First-principles data

r2SCAN+rVV10 run on uncovered TiN(100), band of the antisymmetric C-H stretch of CH3 bonded to Si (4 modes per cell) at the reacting site after the step SiMe3Cl → SiMe3* + Cl*, cell area 1.2 nm² (remark: such values missed their lab check in r2SCAN+rVV10; the product may have lower forms) finished: min. harmonic freq. in the band = 3063 cm^-1, harmonic frequency ω of the band's highest-frequency mode = 3100 cm^-1
r2SCAN+rVV10 run on a-SiO2 terminated by OH at an areal density of 4.1 nm⁻², band of the umbrella of CH3 bonded to N (2 modes per cell) at the reacting site before the step O-H* + (O)2Hf(NEtMe)2* → (O)3Hf(NEtMe)* + HNEtMe (earlier: Hf(NEtMe)4 binds at O-H and loses NEtMe as HNEtMe, then the grafted group loses NEtMe as HNEtMe to another O-H), cell area 1.5 nm² (remark: such values missed their lab check in r2SCAN+rVV10; one small patch, and a learned potential made the glass) finished: min. harmonic freq. in the band = 1437 cm^-1, harmonic frequency ω of the band's highest-frequency mode = 1442 cm^-1
r2SCAN+rVV10 run on H/Si(110) (H-capped everywhere but the reacting site), band of the antisymmetric deformation of SnH3 bonded to Si (2 modes per cell) at the reacting site after the step SnH4(g) → SnH3* + H* (at two bonded surface atoms (bare Si and bare Si)), cell area 1.3 nm² (remark: the product may have lower forms) finished: min. harmonic freq. in the band = 715 cm^-1, harmonic frequency ω of the band's highest-frequency mode = 725 cm^-1
r2SCAN+rVV10 run on uncovered GaN(10-10), band of the antisymmetric Ga-N stretch of N bonded to three Ga and Hf (mixed with the motion of the slab's own bonds; Ga-N stretch of N bonded to three Ga and Hf; the 2nd highest in wavenumber of 3 such; 2 modes per cell) at the reacting site after the step HfCl4 → HfCl3* + Cl*, cell area 1.0 nm² (remark: the product may have lower forms) finished: min. harmonic freq. in the band = 613 cm^-1, harmonic frequency ω of the band's highest-frequency mode = 638 cm^-1
r2SCAN+rVV10 run on bare iridium (111) substrate, band of the scissor of CH2 bonded to two C (2 modes per cell) at the reacting site after the step Ru(EtCp)2 → C14H17Ru* + H* (Ru(EtCp)2 dissociates at a C-H bond of an ethyl's CH3), cell area 1.0 nm² (remark: such values missed their lab check in r2SCAN+rVV10; the product may have lower forms) finished: min. harmonic freq. in the band = 1441 cm^-1, harmonic frequency ω of the band's highest-frequency mode = 1447 cm^-1